DFT results

reduced-density amorphous InGaZnO4 (ρ = 4.75 g cm⁻³), Ga atom (bonded to 4 O at 1.81 to 1.91 Å) (the higher in coupling of 2 such), quenched structure 2, no defects | r²SCAN (remark: such values missed their lab check; a learned potential made the glass) | quadrupole coupling C_Q of ⁷¹Ga: 17.8 MHz | field-gradient asymmetry η: 0.72
α-cristobalite SiO2(101) with 4.9 single Si-OH groups per nm², reaction O-Mo(NtBu)2(NMe2)* → O-MoH(NtBu)2* + MeN=CH2 (β-hydride elimination; following O-H* + Mo(NtBu)2(NMe2)2 → O-Mo(NtBu)2(NMe2)* + HNMe2; the grafted Mo is bonded to one O of the surface), 1.63 nm² surface cell | HSE06-D3(BJ)//r2SCAN+rVV10 (remark: not checked against measurements) | reaction energy (to the separated products): 2.33 eV | reaction energy (to the separated products, at the best site found): 2.19 eV | reaction energy (to the adsorbed products, before desorption): 1.75 eV | desorption energy of the gaseous product: 0.58 eV